Computed values

- spinel Hf3N4: PBE density 10.46 g/cc, average nearest-neighbour interatomic distance 2.122 Å, a-axis lattice constant 9.089 Å, average distance from the Hf site to its first coordination shell 2.176 Å [expt.: Hf3N4 (cubic (c-Hf3N4), I-43d): density 13.06 g/cm³]
- ordered GaSe0.5S0.5 (#156): r2SCAN+D3(BJ) density 4.527 g/cc, average nearest-neighbour interatomic distance 2.391 Å, a-axis lattice constant 3.665 Å, c 31.59 Å, ⟨d_NN⟩ (Ga site, 4-fold coordination) 2.402 Å
- Ta3WSe8 (#65): r2SCAN density 8.206 g/cc, average nearest-neighbour interatomic distance 2.520 Å, a-axis lattice constant 8.876 Å, b lattice parameter 8.902 Å, c 6.959 Å, ⟨d_NN⟩ (Se site, 3-fold coordination) 2.558 Å [expt.: W0.25Ta0.75Se2 (alloy, CdCl2 type, R-3m): density 8.79 g/cm³ (powder, X-ray density)]
- ordered In0.75Ga0.25Se (#121): r2SCAN density 5.564 g/cc, average nearest-neighbour interatomic distance 2.676 Å, a-axis lattice constant 8.132 Å, c 6.590 Å, ⟨d_NN⟩ (Se site, 2-fold coordination) 2.527 Å